the gas-phase ion-pair formation e⁻ + Co(NMe2) → Co⁺ + NMe2⁻ + e⁻ by CCSD(T)//ωB97X-D3(BJ) (remark: not checked against measurements; a ground state's spin is unsure) → thermochemical onset at 0 K 9.51 eV
reaction W(CO)4(PF3)(g) + e⁻ → W(CO)4⁻(g) + PF3(g) by PBE0-D3(BJ)//ωB97X-D3(BJ) (remark: not checked against measurements) → thermochemical onset at 0 K -0.19 eV
process MoO(g) + e⁻ → Mo⁺(g) + O(g) + 2e⁻ by CCSD(T)//ωB97X-D3(BJ) (remark: not checked against measurements; a large triples correction) → thermochemical onset at 0 K 12.42 eV
gas-phase dissociative ionization e⁻ + NMe2Pr → (CH3)2NCH2CH2 + CH3⁺ + 2 e⁻, parent molecule: N,N-dimethylpropylamine by r²SCAN-D4//ωB97X-D3(BJ) → thermochemical onset at 0 K 13.53 eV
the gas-phase ion-pair formation e⁻ + BH2(AsH3) → BH2⁻ + AsH3⁺ + e⁻ by CCSD(T)//ωB97X-D3(BJ) (remark: not checked against measurements; a ground state's spin is unsure; the neutral has a lower form) → thermochemical onset at 0 K 10.47 eV
reaction Ru(NH2)2(g) + e⁻ → Ru(NH2)⁻(g) + NH2(g) by PBE0-D3(BJ)//ωB97X-D3(BJ) (remark: not checked against measurements; a ground state's spin is unsure) → thermochemical onset at 0 K 2.40 eV
formation of the ZrH2⁺/O⁻ ion pair in electron collisions with free Zr(O)H2 molecules by B2GP-PLYP-D3(BJ)//ωB97X-D3(BJ) (remark: not checked against measurements) → thermochemical onset at 0 K 13.63 eV
gas-phase dissociative electron attachment e⁻ + Hf(OEt)4 → Hf(OEt)3⁻ + OEt by PBE0-D3(BJ)//ωB97X-D3(BJ) (remark: not checked against measurements; a structure keeps a stray imaginary mode) → thermochemical onset at 0 K 4.59 eV
gas-phase electron-impact dissociative ionization Pt(CO)3(NH3) + e⁻ → NH3⁺ + Pt(CO)3 + 2e⁻ by B2GP-PLYP-D3(BJ)//ωB97X-D3(BJ) (remark: not checked against measurements) → thermochemical onset at 0 K 10.33 eV
gas-phase dissociative ionization e⁻ + BCl2(dmae) → BCl(dmae)⁺ + Cl + 2 e⁻, dmae: 2-dimethylaminoethoxo by r²SCAN-D4//ωB97X-D3(BJ) (remark: not checked against measurements) → thermochemical onset at 0 K 9.42 eV
gas-phase dissociative electron attachment e⁻ + GeMe3(dmae) → GeMe2(dmae) + CH3⁻, dmae: 2-dimethylaminoethoxo by PBE0-D3(BJ)//ωB97X-D3(BJ) (remark: not checked against measurements) → thermochemical onset at 0 K 3.28 eV
gas-phase dissociative electron attachment e⁻ + ZnMe(nPr) → Zn(nPr) + CH3⁻ by B2GP-PLYP-D3(BJ)//ωB97X-D3(BJ) (remark: not checked against measurements) → thermochemical onset at 0 K 3.04 eV
gas-phase ion-pair formation e⁻ + Ti(MeCp)Br3 → TiBr3⁻ + MeCp⁺ + e⁻ by B2GP-PLYP-D3(BJ)//ωB97X-D3(BJ) (remark: not checked against measurements; a ground state's spin is unsure) → thermochemical onset at 0 K 9.40 eV
gas-phase dissociative electron attachment e⁻ + PhPO3H2 → C6H6O2P (SMILES O=[P](O)c1ccccc1) + OH⁻, parent molecule: phenylphosphonic acid by r²SCAN-D4//ωB97X-D3(BJ) (remark: not checked against measurements) → thermochemical onset at 0 K 3.16 eV
gas-phase ion-pair formation e⁻ + Se(SMe)2 → Se(SMe)⁺ + SMe⁻ + e⁻ by CCSD(T)//ωB97X-D3(BJ) (remark: not checked against measurements; spin-contaminated) → thermochemical onset at 0 K 8.75 eV
the gas-phase dissociative electron attachment e⁻ + SbH2(SiMe3) → SbH(SiMe3) + H⁻ by ωB97M-V//ωB97X-D3(BJ) (remark: not checked against measurements) → thermochemical onset at 0 K 2.01 eV